DFT results

With HISS, we obtain for an O-vacancy defect with 2 added F near the interface of amorphous HfO₂ on amorphous SiO₂, model 2 (0.3 Å into the amorphous HfO2 from interface 1) (remark: one site in one model; a lower structure may be missing; not checked against measurements) a binding energy of 2 F relative to free atoms (positive = bound), with the Fermi level at the valence band maximum of amorphous HfO₂ of 3.15 eV and an E_b relative to 2 free F atoms (positive if bound), E_F at midgap of a-HfO₂ of 9.51 eV.